Computed values

TiBaN2 (I-42d, #122), pressurized to 20 GPa / HSE06 / calculated E<sub>g</sub> 2.8 eV
cubic Hf<sub>2</sub>PdGa (No. 225) / r2SCAN / calculated E<sub>g</sub> 0.0 eV
B1 MgSe, ε<sub>biax</sub> = +1.5% in the (110) plane / M06-HF / calculated E<sub>g</sub> 7.2 eV [measured: unstrained MgSe (zinc blende, F-43m): band gap 4.05 eV (300 K)]
rhombohedral Hf<sub>2</sub>NbN<sub>2</sub> (No. 160) / HSE06 / calculated E<sub>g</sub> 0.0 eV